Calculated properties

3C-SiC (F-43m, cubic), Ru<sub>Si</sub> center, charge state q = 0; HSE06 (remark: from a small supercell, whose images affect the defect strongly); direction-independent on-site spring constant k of ruthenium 21.3 eV/Å²